RPBE ΔSCF on r2SCAN+rVV10 geometries run on clean W(110), C atom (bonded to H, 2 C and Ru; one of 2 alike) of intact adsorbed tricarbonyl(1,3-cyclohexadiene)ruthenium, surface coverage 0.88 nm⁻² (remark: its lab check passed, but had no case like this; partly dissociated, with a bond stretched by over 18%) finished: BE(C 1s) relative to the Fermi edge with single-line experimental calibration = 284.18 eV
RPBE ΔSCF on r2SCAN+rVV10 geometries run on clean Ir(111), C atom (bonded to 3 H and N) of intact adsorbed MeNH2, surface coverage 0.98 nm⁻² (remark: its lab check passed, but had no case like this) finished: BE(C 1s) relative to the Fermi edge with single-line experimental calibration = 285.59 eV
r2SCAN ΔSCF on r2SCAN+rVV10 geometries run on α-quartz-type SiO2(10-10) with a vicinal silanol density of 7.6 per nm², C atom (in C2H6Al; bonded to 3 H and Al; one of 2 alike) of the adsorbed product of the step O-H* + AlMe3 → O-AlMe2* + CH4, surface coverage 0.76 nm⁻² (remark: its lab check passed, but had no case like this; the product may have lower forms) finished: binding energy E_b of the carbon 1s level with respect to the vacuum level of the surface without adsorbates (calibrated to one measured line) = 288.57 eV
PBEsol ΔSCF on r2SCAN+rVV10 geometries run on hydroxylated m-ZrO2(-111) at a bridging OH coverage of 4.5 nm⁻², C atom (bonded to O and Co; one of 2 alike) of intact adsorbed CoCp(CO)2, surface coverage 0.75 nm⁻² (remark: its lab check passed, but had no case like this; less sure, as electrons probably drifted into a level that the hole pulls down) finished: binding energy E_b of the carbon 1s level with respect to the vacuum level of the surface without adsorbates (calibrated to one measured line) = 292.41 eV